| crystal | case | method | remark | result |
|---|---|---|---|---|
| silicon (100) surface in the 2×1 reconstruction with one hydrogen atom bonded to each dimer atom | Si atom (in C6H15O3Si; bonded to 3 O, and to Si of the surface) of the adsorbed product of the step Si-H* + Si(OEt)4 → Si-Si(OEt)3* + EtOH, at a coverage of 0.85/nm² | PBEsol ΔSCF on r²SCAN+rVV10 geometries | not checked against measurements; the product may have lower forms | core-level Si 2p3/2 binding-energy shift (relative to Si bonded to 4 O in gaseous Si(OEt)4) -1.50 eV |
| pristine (0001) facet of α-phase Al2O3 | Si atom (in Br3Si; bonded to 3 Br, and to 3 O and Al of the surface) of reacted SiBr4 (split into Br3Si (on Al and O) and Br (on Al)), at a coverage of 0.73/nm² | r²SCAN ΔSCF on r²SCAN+rVV10 geometries | not checked against measurements; other products may be lower | Si 2p3/2 chemical shift referenced to the silicon atom bonded to 4 Br in the free SiBr4 molecule -0.92 eV; initial-state Si 2p3/2 chemical shift referenced to Si bonded to 4 Br atoms in the free SiBr4 molecule -0.01 eV; Si 2p3/2 final-state shift (screening part only) vs. Si bonded to 4 Br in SiBr4(g) -0.91 eV |